Calculated properties

- Pb$_4$GeS$_3$Se$_2$ (space group I4mm): TASK theoretical minimum vertical band gap 1.399 eV
- SrAuIn$_2$Ge (space group I4mm), -0.5% uniaxial strain parallel to [110]: r2SCAN meta-GGA lowest optical phonon frequency at Γ (imaginary shown as negative) 52.31 1/cm
- PbGeO$_4$ (space group I4$_1$md), cell parameters taken from SnGeO$_4$: r2SCAN meta-GGA theoretical minimum vertical band gap 1.248 eV
- Rb$_2$NbSeBrCl$_4$ (space group I4mm): DFT (PBEsol) polycrystalline transverse sound velocity 1.343 km/s, elastic Debye temperature θ$_D$ 144.8 K